* InTe (indium monotelluride), sheet, in the InSe lattice: HSE06@PBE calculated Eg (direct) 2.542 eV
* tetragonal ZrHfGe₂O₈ (I4̄), +1.6% (001) biaxial strain, out-of-plane dimension fixed: revTPSS effective mass of electrons 0.76 m_e